Computed values

We ran rev-vdW-DF2 on an ordered monolayer of the silanetriol C12H12O3Si (O-H* + R-Si(OH)3 → O-Si(OH)2R* + H2O, R = biphenyl-4-yl) on 4H-SiC(0001) slab whose top Si atoms each carry one OH (3.49 molecules per nm², 2 per cell) (remark: this kind of calculation missed its lab check; on the hexagonally stacked one of this polytype's two terraces; the silanes aren't cross-linked) and found that its coating thickness t (highest atom of the surface before coating to highest atom of the monolayer, H ignored) is 8.5 Å.
We ran rev-vdW-DF2 on an ordered monolayer of the alkyne C12H5F17 (R-C≡CH → RCC* + ½ H2, R = 1H,1H,2H,2H-perfluorodecyl) on clean Ir(111) (2.24 molecules per nm², 1 per cell) (remark: this kind of calculation missed its lab check) and found that its coating thickness t (highest atom of the surface before coating to highest atom of the monolayer, H ignored) is 10.4 Å.
We ran rev-vdW-DF2 on an ordered monolayer of the phosphonic acid C7H9O3P (R-PO(OH)2 → RPO3H* + H*, R = benzyl, H* on a surface anion) on bare (001)-oriented monoclinic WO3 surface (1.84 molecules per nm², 1 per cell) (remark: this kind of calculation missed its lab check; protons moved, so the layer isn't quite the equation's product) and found that its coating thickness t (highest atom of the surface before coating to highest atom of the monolayer, H ignored) is 3.4 Å.
We ran rev-vdW-DF2 on an ordered monolayer of the alcohol C10H5F17O (R-OH → RO* + ½ H2, R = 1H,1H,2H,2H-perfluorodecyl) on bare W(110) (3.54 molecules per nm², 1 per cell) (remark: this kind of calculation missed its lab check) and found that its coating thickness t (highest atom of the surface before coating to highest atom of the monolayer, H ignored) is 13.9 Å.
When an ordered monolayer of the phosphonic acid C12H11O3P (R-PO(OH)2 → RPO3H* + ½ H2, R = biphenyl-4-yl) on bare Ta(110) (5.21 molecules per nm², 2 per cell) is calculated with rev-vdW-DF2 (remark: this kind of calculation missed its lab check; a proton has passed between the heads, so the equation gives their average form), the coating thickness t (highest atom of the surface before coating to highest atom of the monolayer, H ignored) is 11.9 Å.
When an ordered monolayer of the amine C12H27N (R-NH2 → RNH2*, R = dodecyl) on clean RuO2(110) surface (2.55 molecules per nm², 1 per cell) is calculated with rev-vdW-DF2 (remark: this kind of calculation missed its lab check; r2SCAN+rVV10's magnetism here may be an artefact; without spin, though the layer may be magnetic), the coating thickness t (highest atom of the surface before coating to highest atom of the monolayer, H ignored) is 7.7 Å.
We ran rev-vdW-DF2 on an ordered monolayer of the phosphonic acid C18H39O3P (R-PO(OH)2 → RPO3H* + ½ H2, R = octadecyl) on clean TiN(100) surface (3.2 molecules per nm², 2 per cell) (remark: this kind of calculation missed its lab check) and found that its coating thickness t (highest atom of the surface before coating to highest atom of the monolayer, H ignored) is 16.3 Å.
When an ordered monolayer of the alkyne C10H18 (C-H* + R-C≡CH → C-CH=CHR*, R = octyl) on diamond(111), with one H on each top C atom (4.56 molecules per nm², 1 per cell) is calculated with rev-vdW-DF2 (remark: this kind of calculation missed its lab check), the coating thickness t (highest atom of the surface before coating to highest atom of the monolayer, H ignored) is 10.9 Å.
When an ordered monolayer of the thiol C11H22S (R-SH → RS* + H*, R = undec-10-enyl, H* on a surface anion) on clean AlN(10-10) surface (4.32 molecules per nm², 2 per cell) is calculated with rev-vdW-DF2 (remark: this kind of calculation missed its lab check), the coating thickness t (highest atom of the surface before coating to highest atom of the monolayer, H ignored) is 12.7 Å.
When an ordered monolayer of the carboxylic acid C12H24O2 (R-COOH → RCOO* + ½ H2, R = undecyl) on clean Ag(111) (3.97 molecules per nm², 2 per cell) is calculated with rev-vdW-DF2 (remark: this kind of calculation missed its lab check), the coating thickness t (highest atom of the surface before coating to highest atom of the monolayer, H ignored) is 12.3 Å.
When an ordered monolayer of the aminosilane C12H29NSi (O-H* + R-SiMe2(NMe2) → O-SiMe2R* + HNMe2, R = octyl) on hydroxylated monoclinic ZrO2(-111), with 4.5 bridging OH per nm² (2.25 molecules per nm², 1 per cell) is calculated with rev-vdW-DF2 (remark: this kind of calculation missed its lab check; includes a rearrangement of the surface), the coating thickness t (highest atom of the surface before coating to highest atom of the monolayer, H ignored) is 6.6 Å.
When an ordered monolayer of the sulfonic acid C12H26O3S (R-SO3H → RSO3* + ½ H2, R = dodecyl) on clean Pt(111) (3.75 molecules per nm², 1 per cell) is calculated with rev-vdW-DF2 (remark: this kind of calculation missed its lab check), the coating thickness t (highest atom of the surface before coating to highest atom of the monolayer, H ignored) is 13.6 Å.
We ran rev-vdW-DF2 on an ordered monolayer of the alkyne C12H5F17 (R-C≡CH → RCC* + ½ H2, R = 1H,1H,2H,2H-perfluorodecyl) on bare RuAl(110) (2.66 molecules per nm², 1 per cell) (remark: this kind of calculation missed its lab check; r2SCAN+rVV10's magnetism here may be an artefact) and found that its coating thickness t (highest atom of the surface before coating to highest atom of the monolayer, H ignored) is 11.1 Å.
We ran rev-vdW-DF2 on an ordered monolayer of the thiol C2H6S (R-SH → RS* + H*, R = ethyl, H* on a surface anion) on rutile TiO2, clean (110) surface (5.23 molecules per nm², 2 per cell) (remark: this kind of calculation missed its lab check; sensitive to the slab's thickness; not every molecule is bonded to the surface; protons moved, so the layer isn't quite the equation's product) and found that its coating thickness t (highest atom of the surface before coating to highest atom of the monolayer, H ignored) is 3.9 Å.
We ran rev-vdW-DF2 on an ordered monolayer of the alkyne C8H6 (R-C≡CH → RCC* + ½ H2, R = phenyl) on bare Au(111) (3.92 molecules per nm², 2 per cell) (remark: this kind of calculation missed its lab check; without the herringbone reconstruction) and found that its coating thickness t (highest atom of the surface before coating to highest atom of the monolayer, H ignored) is 5.9 Å.
When an ordered monolayer of the phosphonic acid C8H19O3P (R-PO(OH)2 → RPO3H* + H*, R = octyl, H* on a surface anion) on clean MgO(100) surface (3.25 molecules per nm², 2 per cell) is calculated with rev-vdW-DF2 (remark: this kind of calculation missed its lab check), the coating thickness t (highest atom of the surface before coating to highest atom of the monolayer, H ignored) is 9.4 Å.